crystal	space group	case	method	remark	result	lab value
cubic rhenium trioxide	Pm-3m, no. 221	neutral v<sub>Re</sub> center, 32-atom supercell	LAK	doubtful	electronic density of states near the Fermi level (within about 0.4 eV) 0.261 states/eV per atom	-
B1 lead(II) sulfide	-	(001) surface, slab thickness = 11.8 Å	HSE06@PBE	-	computed min. direct gap 1.921 eV	bulk PbS (rocksalt, Fm-3m): smallest direct gap = 0.41 eV (300 K, direct)
Li<sub>2</sub>ScBiS<sub>4</sub>	C2/m, no. 12	(010) surface, slab thickness = 5.7 Å	MACE-MPA-0 (machine-learned potential)	-	surface energy γ 0.72 J/m^2	-
CoNiSi<sub>2</sub>	Pmn2<sub>1</sub>, no. 31	(010) surface, slab thickness = 15.6 Å	DFT-PBEsol	doubtful: it includes the strain energy of another functional's geometry	surface energy γ 2.91 J/m^2	-
monoclinic sodium azide	-	-	DFT-PBEsol	-	closest atom–atom distance 1.182 Å	-
β-silicon nitride	P6<sub>3</sub>/m, no. 176	(0001) surface, slab thickness = 7.3 Å	r²SCAN+rVV10	-	VBM depth below vacuum 6.02 eV	-
CdBe4S3Se2	R3m	-	DFT-r2SCAN	-	lattice parameter a 3.644 Å; unit-cell edge length c 45.64 Å; mass per unit volume 3.821 g/cm3; mean NN distance 2.164 Å; closest atom–atom distance 2.071 Å	-
Y2AlGa3N6	P1	-	PET-OMat-S (machine-learned potential)	-	shear sound speed (polycrystalline) 3.562 km s⁻¹; Debye temperature (elastic) 500.5 K	-